Computed values

trigonal Ga2NP (P3m1) by PET-MAD-S 1.6 (machine-learned potential) -> formation energy from the elements -0.31 eV per atom